Task: estimate the scalar-relativistic PBE0 result for a neutral Si atom interacting with a neutral Pt atom in vacuum (lowest state identified, atoms colliding head-on, vs. initial relative kinetic energy) (remark: not checked against measurements).
Answer: turning-point distance for a collision energy of 1000 eV 0.574 Å and turning-point distance for a collision energy of 3000 eV 0.4019 Å

Q: What does a collision-limit estimate on PBE0-D3(BJ) give for the gas-phase reaction Al(dmap)3 → Al(dmap)2 + dmap (dmap: 1-dimethylamino-2-propoxo) (remark: not checked against measurements)?
A: The upper bound on log10(k∞/s⁻¹) at 200 °C is -30.8, the upper bound on log10(k∞/s⁻¹) at 300 °C is -21.6 and the upper bound on log10(k∞/s⁻¹) at 400 °C is -15.2.